Computed values

harmonic transition-state theory on r2SCAN+rVV10//rev-vdW-DF2 predicts that the elementary step CH3CH2OH* → CH2CH2OH* + H* on Cl-covered Ru(0001) with 5.9 preadsorbed Cl atoms per nm² (supercell area of 1.02 nm²) (remark: the same calculation in rev-vdW-DF2 missed its lab check on clean surfaces' barriers; the barrier may be too high, as the path starts above the reactants' lowest state) has a log10 of the forward rate coefficient in s⁻¹ at 200 °C of 4.4, a log10 of the forward rate coefficient in s⁻¹ at 300 °C of 5.6, a log10 of the forward rate coefficient in s⁻¹ at 400 °C of 6.4 and a log10 of the site-normalized backward rate constant in s⁻¹ at unit coverages, 300 °C of 7.8.